With rVV10, we obtain for a two-dimensional crystal of Nb₃Se₂ (I4/mmm) (3 layers thick) (remark: doubtful) a cleavage energy Ecl of 0.48 J m-2. Calculations on a two-dimensional crystal of TaMo₃S₄Se₄ (Pm) (2 layers thick) with r2SCAN+D3(BJ) yield a cleavage energy Ecl of 0.49 J m-2. With r2SCAN+D3(BJ), we obtain for a sheet of LaAuSTe (R-3m) (2 layers) a cleavage energy Ecl of 0.39 J m-2. With rVV10, we obtain for a two-dimensional crystal of CuC₄N₂H₄Cl₂ (C2/m) (2 layers thick) a cleavage energy Ecl of 0.40 J m-2. Calculations on a two-dimensional crystal of Ta₃Te₂ (I4/mmm) (2 layers thick) with r2SCAN+D3(BJ) yield a cleavage energy Ecl of 0.67 J m-2. Calculations on a two-dimensional crystal of Sn₂PtS₆ (C2/m) (1L) with HSE06+D3 yield a cleavage energy Ecl of 0.24 J m-2. With rVV10, we obtain for a two-dimensional crystal of HfSbSe₄ (C2/m) (2 layers thick) a cleavage energy Ecl of 0.41 J m-2. With r2SCAN+D3(BJ), we obtain for a two-dimensional crystal of Tl₂O₂ClBr (Pmm2) (3 layers thick) a cleavage energy Ecl of 0.23 J m-2.